First-principles data

With r2SCAN, we obtain for the H interstitial at a (131) twin boundary in C54-phase TiSi2 (solute coverage 1.37 nm⁻², axes a < b < c) (remark: not checked against measurements) an E_seg at the most stable site vs. the same site type in bulk TiSi2 (negative if bound) of -0.27 eV.